Computed values

compound & space group & method & remark & bulk modulus [GPa] \\
\hline
ZnCu3O4 & Pmm2, no. 25 & rVV10 & doubtful & 83 \\
SrCuO6I & P312, no. 149 & PBEsol & - & 94 \\
NaHgBiBr3Cl3 & P1, no. 1 & PBEsol & - & 10 \\
Ag6TeS6 & R-3m, no. 166 & PBEsol & - & 71 \\
Ta2WCo & Fm-3m & PBEsol & - & 240 \\
La4Cu2O & I4/mmm, no. 139 & MACE-MPA-0 (machine-learned potential) & - & 55 \\
VTa2W3 & P4/mmm & PET-MAD-S 1.6 (machine-learned potential) & - & 200 \\
Sr2TeCl2 & P-3m1, no. 164 & LDA & - & 46 \\
ordered Zn0.4Cd0.6S0.2Se0.8 & Imm2, no. 44 & PET-MAD-S 1.6 (machine-learned potential) & - & 55 \\
TiRhAl4 & Cmmm, no. 65 & SevenNet-l3i5 (machine-learned potential) & - & 95 \\
TiRuSi & Pnma, no. 62 & r2SCAN & - & 202 \\
YCoSi & P4/nmm, no. 129 & PBEsol & - & 101 \\